First-principles data

r2SCAN run on ScSbSe₃, two-dimensional structure, both in-plane lattice constants changed by +1.6% finished: lowest optical phonon at the zone centre (negative if imaginary) = 51.35 cm⁻¹